Compound; Space group; lab value; Functional; E_f [eV atom⁻¹]
HfNI (hafnium nitride iodide); Pmmn, no. 59; -; r2SCAN+D4; -1.69
ThAsF; P4/nmm, no. 129; -; r2SCAN; -2.65
Ba8HfSn7O24; I4/mmm; -; r2SCAN; -2.62
MoO3·H2O; P21, no. 4; H2MoO4 (phase not stated): formation enthalpy -250 kcal/mol (298 K); r2SCAN; -1.63